Computed values

Task: estimate the HSE06 hybrid DFT result for a 2D sheet of ordered Hf0.5Zr0.5S2.
Answer: electron affinity 4.99 eV